We ran r2SCAN+rVV10 with HSE06 band edges on 1L-BiOI/Co(10$\bar{1}$0) (remark: this method failed a lab check: a barrier's change between two contacts, against spectra) and found that its Schottky barrier Φ$_n$ is -0.552 eV and its Schottky barrier Φ$_p$ is 2.61 eV.
When a Pt(111)/cubic ZrO$_2$(111) stack is calculated with r2SCAN+rVV10 with HSE06 band edges (remark: this method failed a lab check: a barrier's change between two metals on one substrate), the Schottky barrier Φ$_n$ is 2.29 eV and the Schottky barrier Φ$_p$ is 2.70 eV.
We ran r2SCAN+rVV10 with HSE06 band edges on a Co$_2$MnGe(111)/AgScSe$_2$(0001) stack (remark: this method failed a lab check: a barrier's change between two metals on one substrate) and found that its Schottky barrier Φ$_n$ is 0.376 eV and its Schottky barrier Φ$_p$ is 0.975 eV.
When a Zr(0001)/cubic CdS(111)A stack, fit 2 is calculated with r2SCAN+rVV10 with HSE06 band edges (remark: this method failed a lab check: a barrier's change between two metals on one substrate), the Schottky barrier Φ$_n$ is 0.373 eV and the Schottky barrier Φ$_p$ is 1.74 eV.